Simulation summary

| Compound | Space group | Case | Theory | Remark | Result |
|---|---|---|---|---|---|
| Ga$_5$SbAs$_2$Se$_3$ | Pmm2 | - | r2SCAN meta-GGA | - | harmonic average of the effective mass of holes over crystal directions 0.196 m_e; VRH shear modulus G 27.65 GPa; VRH Young's modulus 69.47 GPa; formation energy referenced to the Pmm2 phases of Ga$_5$As$_3$Se$_3$ and Ga$_5$Sb$_3$Se$_3$ 10.70 meV/atom; ν$_H$ 0.256; longitudinal wave speed c$_L$ in a polycrystal 4.055 km s⁻¹ |
| FrAgS | Cmcm | - | DFT (PBEsol) | - | harmonic average of the effective mass of holes over crystal directions 0.986 m_e; VRH shear modulus G 5.23 GPa; VRH Young's modulus 13.00 GPa; ν$_H$ 0.243; longitudinal wave speed c$_L$ in a polycrystal 1.622 km s⁻¹ |
| Y$_4$Se$_3$STe$_2$ | C2 | - | r2SCAN meta-GGA | doubtful | harmonic average of the effective mass of holes over crystal directions 0.394 m_e |
| LiCuAlGaSe4 | I-4 | - | PBEsol+D3 | - | harmonic average of the effective mass of holes over crystal directions 0.473 m_e; VRH shear modulus G 21.65 GPa; VRH Young's modulus 57.85 GPa; maximum zone-centre phonon frequency ω$_{max}$ of the modelled cell 420.5 cm-1; formation energy referenced to the I-42m phases of LiCuAl$_2$Se$_4$ and LiCuGa$_2$Se$_4$ 1.841 meV/atom; ν$_H$ 0.336 |
| BeSiSb$_2$ | I-42d | - | DFT (PBEsol) | - | harmonic average of the effective mass of holes over crystal directions 0.172 m_e; VRH shear modulus G 41.05 GPa; VRH Young's modulus 101.0 GPa; elastic tensor component C$_{11}$ 102.4 GPa; elastic tensor component C$_{12}$ 43.04 GPa |
| Mg2VI6 | P-31m | sheet, 2 layers | rVV10 | doubtful | harmonic average of the effective mass of holes over crystal directions 2.392 m_e |
| BaMgBiF | P4/nmm | - | r2SCAN meta-GGA | doubtful | harmonic average of the effective mass of holes over crystal directions 0.395 m_e |
| Zn$_8$Te$_3$Se$_5$ | Cm | - | rVV10 | - | harmonic average of the effective mass of holes over crystal directions 0.475 m_e; VRH shear modulus G 14.73 GPa; VRH Young's modulus 37.53 GPa; maximum zone-centre phonon frequency ω$_{max}$ of the modelled cell 200.7 cm-1; formation energy referenced to the R-3m phases of ZnTe and ZnSe 9.048 meV/atom; ν$_H$ 0.274 |
| Pb2Bi2S5 | P-3m1 | - | v2-sregTM | doubtful | harmonic average of the effective mass of holes over crystal directions 0.938 m_e |
| SrHOI | P6$_3$mc | - | r2SCAN meta-GGA | - | harmonic average of the effective mass of holes over crystal directions 0.890 m_e |
| BeZnCd8S4Te6 | Pm | - | r2SCAN meta-GGA | - | harmonic average of the effective mass of holes over crystal directions 0.285 m_e; formation energy referenced to the R3m phases of BeCd$_4$S$_2$Te$_3$ and ZnCd$_4$S$_2$Te$_3$ -1.216 meV/atom |
| SrCaSe$_3$S | Aem2 | - | r2SCAN meta-GGA | - | harmonic average of the effective mass of holes over crystal directions 0.459 m_e; VRH shear modulus G 29.27 GPa; VRH Young's modulus 73.38 GPa; formation energy referenced to the P4/nbm phases of SrCaSe$_4$ and SrCaS$_4$ 13.15 meV/atom; ν$_H$ 0.254; longitudinal wave speed c$_L$ in a polycrystal 4.520 km s⁻¹ |
| Y$_5$BiSc$_2$O$_{12}$ | P1 | - | DFT (PBEsol) | doubtful | harmonic average of the effective mass of holes over crystal directions 4.442 m_e |
| Na$_2$Li$_2$MgZnTe$_4$ | Cm | - | mBJ | - | harmonic average of the effective mass of holes over crystal directions 0.746 m_e |
| SrCaPd$_2$O$_6$ | Amm2 | - | DFT-LDA | - | harmonic average of the effective mass of holes over crystal directions 2.067 m_e; maximum zone-centre phonon frequency ω$_{max}$ of the modelled cell 669.5 cm-1; formation energy referenced to the Cmcm phases of CaPdO$_3$ and SrPdO$_3$ 7.476 meV/atom |
| CdAt$_2$ | R-3m | 2D slab, thickness of 3 layers | r2SCAN+D3(BJ) | - | harmonic average of the effective mass of holes over crystal directions 0.591 m_e |
| Ca$_2$CdI$_6$ | C2/m | - | r2SCAN+D3(BJ)-ATM | - | harmonic average of the effective mass of holes over crystal directions 0.771 m_e |
| NaCu$_2$CaYS$_4$ | P-42m | - | r2SCAN meta-GGA | - | harmonic average of the effective mass of holes over crystal directions 1.608 m_e |
| Ca$_2$MnBr$_6$ | C2/m | 2D slab, thickness of 2 layers | SCAN | doubtful | harmonic average of the effective mass of holes over crystal directions 1.050 m_e |
| Re$_2$S$_3$Se | P-1 | 2D slab, thickness of 2 layers | TASK | - | harmonic average of the effective mass of holes over crystal directions 1.571 m_e |
| Cs$_3$H$_2$F | Immm | - | BLYP | - | harmonic average of the effective mass of holes over crystal directions 1.341 m_e; VRH shear modulus G 8.11 GPa; VRH Young's modulus 19.83 GPa; ν$_H$ 0.223; longitudinal wave speed c$_L$ in a polycrystal 2.538 km s⁻¹ |
| Ca$_3$Nb$_2$O$_8$ | C2/m | - | DFT (PBEsol) | - | harmonic average of the effective mass of holes over crystal directions 2.391 m_e |
| GeAs$_2$Te$_4$ | R-3m | 2D slab, thickness of 2 layers | rVV10 | - | harmonic average of the effective mass of holes over crystal directions 0.237 m_e |
| Mg$_3$BeTe$_4$ | P-43m | - | DFT (PBEsol) | - | harmonic average of the effective mass of holes over crystal directions 0.419 m_e; maximum zone-centre phonon frequency ω$_{max}$ of the modelled cell 410.9 cm-1; formation energy referenced to the F-43m phases of BeTe and MgTe 37.47 meV/atom |